r2SCAN meta-GGA predicts that Co2H12Yb3 (space group P-3m1, #164) has an average imaginary part of the interband relative permittivity (800–2500 nm) of 7.8.
r2SCAN meta-GGA gives Ag3NiY4 (space group P4/mmm, #123) an average imaginary part of the interband relative permittivity (800–2500 nm) of 24.
r2SCAN meta-GGA gives AgAlTa (space group P2_1/m, #11) an average imaginary part of the interband relative permittivity (800–2500 nm) of 24.
r2SCAN meta-GGA predicts that Co2SnTi (space group P6_3/mmc, #194) has an average imaginary part of the interband relative permittivity (800–2500 nm) of 21.
r2SCAN meta-GGA gives Al5Ba4GeSr (space group P-6m2, #187) an average imaginary part of the interband relative permittivity (800–2500 nm) of 23.
r2SCAN meta-GGA gives AgGe2LaNi (space group I-4m2, #119) an average imaginary part of the interband relative permittivity (800–2500 nm) of 18.
r2SCAN meta-GGA predicts that Ti4WIr3 (space group I4/mmm) has an average imaginary part of the interband relative permittivity (800–2500 nm) of 26.
r2SCAN meta-GGA gives CaRhIr2Ga4 (space group R-3m) an average imaginary part of the interband relative permittivity (800–2500 nm) of 28.